Simulation summary

| Compound | System | Method | Remark | s-projected atomic spin population (PAW sphere) [electrons] | p-electron spin moment of the atom within its PAW sphere [electrons] | nd↑ − nd↓ in the atom's PAW sphere [electrons] |
|---|---|---|---|---|---|---|
| low-density a-InGaZnO4 model with ρ = 5.53 g·cm⁻³ | In atom (neighbours O at 2.07, 2.09, 2.16, 2.17 and 2.21 Å; nearest metal Ga at 3.00 Å; 5.84 Å from the defect) at an O vacancy holding one H (charge 0; as H on metal; the missing O was bonded to 1 In, 1 Ga and 1 Zn; nearest metals Ga at 1.7 Å, Zn at 2.2 Å, In at 2.6 Å, Zn at 3.1 Å and Zn at 3.5 Å) | HSE06 on r²SCAN geometries | a learned potential made the glass; this form is never the stable one in HSE06 | 0.006 | 0.003 | 0.001 |